Simulation summary

With r²SCAN, we obtain for Mn migration along the fcc Cu Σ11 (113)[1-10] symmetric tilt GB (remark: this method missed its lab check) an energy of the substitutional Mn above the most stable state of Mn there of 0.00 eV and an energy of the pair of substitutional Mn and a vacancy on Cu sites above the most stable state of Mn there of 0.77 eV.
With RPBE, we obtain for Mn diffusion along the coincidence interface of Cu(111) with Si-terminated 3C-SiC(111) (matched at 13:9 surface cells, rotated by 13.9°, SiC strained by -1.4% and -1.4%) (remark: the same calculation in r2SCAN missed its lab check; an idealized interface) an energy of the substitutional Mn above the most stable state of Mn there of 0.00 eV and an energy of the pair of substitutional Mn and a vacancy on Cu sites above the most stable state of Mn there of 0.85 eV.